crystal, symmetry, method, result
monoclinic Mo4W, C2/m, DFT (r2SCAN), "ħω_p (intraband, unscreened) 8.06 eV; smallest principal Drude plasma energy ħω_p 7.84 eV; lowest plasmon energy 11.07 eV; solar absorptance αs (opaque) 35 %; VLT (10 nm film) 14 %; hyperbolic bandwidth 0.00 eV"
NiRhCuGe, F-43m, DFT (r2SCAN), "ħω_p (intraband, unscreened) 5.68 eV; lowest plasmon energy 16.18 eV; plasmonic quality factor −ε1/ε2 at 633 nm 0.26; solar absorptance αs (opaque) 41 %; VLT (10 nm film) 34 %; mean imaginary part of the interband dielectric function from 800 to 2500 nm 23"
rhombohedral ScYSb2, R-3m, r2SCAN+rVV10, "ħω_p (intraband, unscreened) 2.52 eV; lowest plasmon energy 15.27 eV; solar absorptance αs (opaque) 58 %; VLT (10 nm film) 32 %; hyperbolic bandwidth 0.00 eV; mean imaginary part of the interband dielectric function from 800 to 2500 nm 9.8"
rhombohedral AuPt2Ge4, R-3m, DFT (r2SCAN), "ħω_p (intraband, unscreened) 5.55 eV; smallest principal Drude plasma energy ħω_p 4.21 eV; lowest plasmon energy 16.60 eV; plasmonic quality factor −ε1/ε2 at 633 nm 0.49; solar absorptance αs (opaque) 34 %; VLT (10 nm film) 23 %"
tetragonal HgRu2Y3, P4/mmm, DFT (r2SCAN), "ħω_p (intraband, unscreened) 5.22 eV; smallest principal Drude plasma energy ħω_p 5.16 eV; lowest plasmon energy 12.01 eV; plasmonic quality factor −ε1/ε2 at 633 nm 0.05; solar absorptance αs (opaque) 42 %; VLT (10 nm film) 31 %"
HfRu2IrB, P4/mmm, DFT (r2SCAN), "ħω_p (intraband, unscreened) 3.94 eV; smallest principal Drude plasma energy ħω_p 3.48 eV; lowest plasmon energy 13.94 eV; solar absorptance αs (opaque) 53 %; VLT (10 nm film) 26 %; hyperbolic bandwidth 0.00 eV"
orthorhombic SnPd2Ca2, Fdd2, DFT (r2SCAN), "ħω_p (intraband, unscreened) 1.72 eV; smallest principal Drude plasma energy ħω_p 0.99 eV; lowest plasmon energy 10.47 eV; plasmonic quality factor −ε1/ε2 at 633 nm 0.47; solar absorptance αs (opaque) 40 %; VLT (10 nm film) 35 %"
Y2IrPd, P4/mmm, DFT (r2SCAN), "ħω_p (intraband, unscreened) 5.65 eV; smallest principal Drude plasma energy ħω_p 5.50 eV; lowest plasmon energy 10.83 eV; plasmonic quality factor −ε1/ε2 at 633 nm 0.60; solar absorptance αs (opaque) 39 %; VLT (10 nm film) 44 %"
Ba2Pd3Zn, Pmm2, DFT (r2SCAN), "ħω_p (intraband, unscreened) 3.76 eV; smallest principal Drude plasma energy ħω_p 2.64 eV; lowest plasmon energy 6.40 eV; solar absorptance αs (opaque) 53 %; VLT (10 nm film) 34 %; hyperbolic bandwidth 0.00 eV"
orthorhombic Al3Cu5, Cmmm, DFT (r2SCAN), "ħω_p (intraband, unscreened) 7.37 eV; smallest principal Drude plasma energy ħω_p 6.68 eV; lowest plasmon energy 16.23 eV; solar absorptance αs (opaque) 32 %; VLT (10 nm film) 17 %; hyperbolic bandwidth 0.00 eV"
AuAlTe, C2/m, r2SCAN+rVV10, "ħω_p (intraband, unscreened) 1.55 eV; smallest principal Drude plasma energy ħω_p 1.30 eV; lowest plasmon energy 15.81 eV; solar absorptance αs (opaque) 57 %; VLT (10 nm film) 35 %; hyperbolic bandwidth 0.00 eV"
orthorhombic Ga3YSr, Cmcm, DFT (r2SCAN), "ħω_p (intraband, unscreened) 3.16 eV; smallest principal Drude plasma energy ħω_p 1.74 eV; lowest plasmon energy 12.75 eV; solar absorptance αs (opaque) 50 %; VLT (10 nm film) 30 %; hyperbolic bandwidth 0.00 eV"